We ran HSE on CCr$_2$N$_3$Ti$_2$ (#35) (+1.5% uniaxial strain along [001]) and found that its magnetic moment is 0.0 μB/atom.
We ran HSE06+D3(BJ) on Br$_3$H$_3$Ti$_2$ (#38) and found that its magnetic moment is 0.0 μB/atom.
When Mg3MnO4 (Pmmm) (+1.6% biaxial strain in the (010) plane, other dimensions held) is calculated with HSE, the magnetic moment is 0.0 μB/atom.
When BaRhBiO$_6$ (barium rhodium bismuth oxide) (#163) is calculated with BEEF-vdW, the magnetic moment is 0.2 μB/atom.
We ran MS-B86bl on BaOsFeO6 (P312) and found that its magnetic moment is 0.2 μB/atom.
We ran LAK on intermetallic Fe$_2$ZnSn$_4$ (#166) (remark: not the ground state) and found that its magnetic moment is 0.6 μB/atom.
We ran MGGAC on VSi2 (Fm-3m) and found that its magnetic moment is 0.8 μB/atom.
When Fe$_8$GaC$_4$ (iron gallium carbide) (#87) (on the lattice of Fe8GaN4) is calculated with r²SCAN, the magnetic moment is 1.0 μB/atom.
When Co5Cu3 (R-3m) is calculated with r²SCAN, the magnetic moment is 1.1 μB/atom.
When Ba$_3$FeSn$_2$O$_9$ (barium iron tin oxide) (#164) (+1.6% uniaxial strain along [11-20]) is calculated with optPBE-vdW, the magnetic moment is 0.3 μB/atom.
We ran GGA-PBEsol on intermetallic Mn$_4$Ni$_5$ (#139) (+1.5% biaxial strain in the (001) plane) (remark: not the ground state) and found that its magnetic moment is 1.6 μB/atom.
When GdH$_3$ (gadolinium hydride) (#194) (+2% biaxial strain in the (0001) plane, other dimensions held) is calculated with r²SCAN, the magnetic moment is 1.8 μB/atom.
When L12-ordered Fe$_3$Pt (+0.5% biaxial strain in the (111) plane) is calculated with OFR2, the magnetic moment is 2.2 μB/atom. In the lab, unstrained Fe3Pt (Cu3Au (L1_2) type, ordered, Pm-3m) shows a saturation moment per atom of 2.2 μB (extrapolated to 0 K, magnetization).
When intermetallic VSn$_2$ (#181) is calculated with GGA-PBEsol, the magnetic moment is 0.1 μB/atom.
We ran LDA on Fe$_2$CuPdTe$_8$ (iron copper palladium telluride) (#12) and found that its magnetic moment is 0.0 μB/atom.
When EuFLiTe (#129) is calculated with GGA-PBEsol, the magnetic moment is 1.8 μB/atom.
When intermetallic Ni$_7$Al (#225) is calculated with LDA, the magnetic moment is 0.3 μB/atom.
We ran WC on intermetallic Ta$_3$Nb$_4$Fe (#123) (spins ferromagnetic) and found that its magnetic moment is 0.1 μB/atom.
When ScCoC (scandium cobalt carbide) (#131) (spins alternating (110) planes) is calculated with r2SCAN+SOC (remark: doubtful), the magnetic moment is 0.0 μB/atom.
When intermetallic PuPt$_2$ (#227) is calculated with LDA (VWN), the magnetic moment is 1.7 μB/atom.
When C$_4$H$_{12}$Br$_4$CuN$_2$ (#15) (at 6 GPa) is calculated with rVV10, the magnetic moment is 0.0 μB/atom.
When intermetallic VRuCoAl (#99) (on the lattice of VRuCoGa) is calculated with r²SCAN, the magnetic moment is 0.3 μB/atom.
When U$_2$Co$_3$Si (uranium cobalt silicide) (#194) is calculated with PBEsol+SOC, the magnetic moment is 0.0 μB/atom.
We ran SOGGA on PrCuO$_3$ (praseodymium copper oxide) (#167) (+3.38% shear strain between [11-20] and [0001]) and found that its magnetic moment is 0.3 μB/atom.